First-principles data

* near-interface Si dangling bond with three Si back-bonds at Al$_2$O$_3$/Si(001), 0.5 Å into the Si from interface 2, the lower (001) face of Si against Al2O3, total charge 0, reaction: Si-F + H2O → Si-OH + HF: HISS (remark: one path at one site in one model; an end point may not be fully relaxed; more than one step, with one saddle converged; not checked against measurements) energy of the transition state relative to the neutral passivated site alone and H2O in the gas 1.30 eV
* Ge dangling-bond defect of the Ge_2O≡Ge type near the interface of GeO$_2$ on Ge(001), 0.9 Å into the Ge from interface 1, total charge 0, reaction: among the atoms of Ge-Cl + H2O, a step that breaks Ge-Cl and O-H and forms Ge-O, Ge-Cl, Ge-O and O-H: DFT (r2SCAN) (remark: one path at one site in one model; a more direct path may be much lower; may include a change elsewhere in the stack; more than one step, with one saddle converged; not checked against measurements) energy of the transition state relative to the neutral passivated site alone and H2O in the gas 0.33 eV
* Ga DB backed by three N atoms near the interface of SiO$_2$ with the polar faces of Al$_{0.25}$Ga$_{0.75}$N, 0.6 Å into the Al0.25Ga0.75N from interface 1, the metal face, (0001), of Al0.25Ga0.75N against SiO2, total charge 0, reaction: among the atoms of Ga-H + H2O, a step that breaks Ga-H and O-H and forms Ga-O and H-H: RPBE (remark: one path at one site in one model; a more direct path may be much lower; not checked against measurements) energy of the transition state relative to the neutral passivated site alone and H2O in the gas -0.44 eV